We ran RPBE-D3//r²SCAN+rVV10 on Al(OEt)3 adsorbed on α-cristobalite SiO2(101) with 4.9 single silanols per nm² (non-dissociative adsorption, θ = 0.61 nm⁻²) (remark: the same calculation in r2SCAN+rVV10 missed its lab check; counts from the monomer, though the vapour can be largely dimers) and found that its adsorption energy (negative if bound) is -1.76 eV.

When GaEt3 adsorbed on hydroxylated monoclinic HfO2(-111), with 2.3 terminal OH, 2.3 bridging OH and 2.3 H2O per nm² (coverage 0.76 per nm², intact) is calculated with HSE06-D3//r²SCAN+rVV10 (remark: not checked against measurements; a bond of the surface opens), the adsorption energy (negative if bound) is -1.35 eV.

We ran r²SCAN+rVV10 on SiHMe3 adsorbed on 4H-SiC(0001), with one OH on each top Si atom (non-dissociative adsorption, θ = 1.02 nm⁻²) (remark: not checked against measurements; an idealized termination) and found that its adsorption energy (negative if bound) is -0.34 eV.

When CO2 adsorbed on the clean MgO(100) surface (non-dissociative adsorption, θ = 0.71 nm⁻²) is calculated with r²SCAN+rVV10, the adsorption energy (negative if bound) is -0.80 eV.

We ran rev-vdW-DF2//r²SCAN+rVV10 on NO adsorbed on silicon (100)-(2×1) terminated with one H per dimer atom (non-dissociative adsorption, θ = 0.85 nm⁻²) (remark: not checked against measurements; at best metastable, as a reacted form is lower in r2SCAN+rVV10) and found that its adsorption energy (negative if bound) is -0.20 eV.

We ran rev-vdW-DF2 on BH3 on O/Mo(110) at an O precoverage of 8.0 atoms/nm² (slab area 1.12 × 10⁻¹⁴ cm² per cell) (remark: this method missed its lab check on clean surfaces; the layer rearranges into a higher form than its reference, and a lower one may exist) and found that its adsorption energy E_ads (negative = bound) is -2.06 eV and its change in adsorbate binding energy from the clean surface (positive = weakened, negative = strengthened) is 0.91 eV.

When EtI adsorbed on bare Ru(0001) (non-dissociative adsorption, θ = 0.99 nm⁻²) is calculated with vdW-DF2 (remark: the same calculation in r2SCAN+rVV10 missed its lab check; at best metastable, as a reacted form is lower in r2SCAN+rVV10), the adsorption energy (negative if bound) is -0.81 eV.

When acetic acid adsorbed on bare monoclinic ZrO2(-111) (non-dissociative adsorption, θ = 0.75 nm⁻²) is calculated with rev-vdW-DF2//r²SCAN+rVV10 (remark: at best metastable, as a reacted form is lower in r2SCAN+rVV10), the adsorption energy (negative if bound) is -1.30 eV.

We ran HSE06-D3//r²SCAN+rVV10 on Ga2Cl6 adsorbed on hydroxylated α-Al2O3(0001) with 15.3 × 10¹⁴ bridging OH per cm² (non-dissociative adsorption, θ = 0.73 nm⁻²) (remark: not checked against measurements; partly dissociated, with a bond stretched by over 18%; at best metastable, as a reacted form is lower in r2SCAN+rVV10) and found that its adsorption energy (negative if bound) is -2.86 eV.

When RuCp2 adsorbed on Al-terminated RuAl(100) precovered with 14.9 Al per nm² (slab area 1.61 × 10⁻¹⁴ cm² per cell) is calculated with rev-vdW-DF2 (remark: this method missed its lab check on clean surfaces; the layer is metastable), the adsorption energy E_ads (negative = bound) is -0.71 eV.

When Mo(N(CH3)2)4 adsorbed on Si-terminated tetragonal MoSi2(112) precovered with 6.1 Cl per nm² (slab area 1.65 × 10⁻¹⁴ cm² per cell) is calculated with rev-vdW-DF2 (remark: this method missed its lab check on clean surfaces; the surface itself rearranges; includes a transfer of charge that depends on the cell, and is probably overstated; the search may have missed a lower arrangement of the layer; may include a further rebuilding of the surface), the adsorption energy E_ads (negative = bound) is -1.84 eV.

We ran optB88-vdW//rev-vdW-DF2 on Al(CH3)2F adsorbed on Rh(211) (remark: the same calculation in rev-vdW-DF2 missed its lab check; some starts fell apart, so it may be short-lived) and found that its adsorption energy E_ads (negative = bound) is -2.28 eV and its energy of formation from Al(s), CH4(g), HF(g) and H2(g) is -2.62 eV.

We ran rev-vdW-DF2 on SiI4 adsorbed on the clean TiN(100) surface (non-dissociative adsorption, θ = 0.86 nm⁻²) (remark: the same calculation in r2SCAN+rVV10 missed its lab check; partly dissociated, with a bond stretched by over 18%; at best metastable, as a reacted form is lower in r2SCAN+rVV10) and found that its adsorption energy (negative if bound) is -3.17 eV.

We ran optB88-vdW//rev-vdW-DF2 on SiH3OH adsorbed on Si-terminated Mo3Si(110) (remark: the same calculation in rev-vdW-DF2 missed its lab check) and found that its adsorption energy E_ads (negative = bound) is -1.44 eV and its formation energy E_f with respect to gaseous H2O, SiH4 and H2 is -2.12 eV.

We ran rev-vdW-DF2//r²SCAN+rVV10 on Hf(OMe)4 adsorbed on β-Si3N4(0001) with 6.0 NH2 and 6.0 NH per nm² (coverage 0.67 per nm², intact) (remark: not checked against measurements; counts from the monomer, though the vapour can be largely dimers) and found that its adsorption energy (negative if bound) is -1.01 eV.

We ran r²SCAN+rVV10//rev-vdW-DF2 on the SiO/Ir(211) adsorption system (remark: the same calculation in rev-vdW-DF2 missed its lab check) and found that its adsorption energy E_ads (negative = bound) is -4.70 eV and its formation energy E_f with respect to gaseous H2O, SiH4 and H2 is -2.95 eV.